Calculated properties

- Gd₃InO₆ (Ia3̄, no. 206): r2SCAN+rVV10 incompressibility 147 GPa